r2SCAN ΔSCF on r2SCAN+rVV10 geometries gives a surface Mo atom (bonded to H and 10 Mo; level with the adsorbate-free surface's top heavy atom; one of 4 alike) beside reacted H2S (split into S (on Mo) and 2 × H (on Mo)) on clean (110) surface of molybdenum (coverage 0.89 per nm²) (remark: other products may be lower) a Mo 3d5/2 BE (vs. E_F, one-point calibration to experiment) of 227.74 eV, a Mo 3d5/2 CLS relative to the substrate component of -0.15 eV, an initial-state contribution to the Mo 3d5/2 core-level shift relative to the substrate peak of -0.06 eV and a Mo 3d5/2 XPS shift due to final-state effects, measured from the substrate's own peak of -0.09 eV.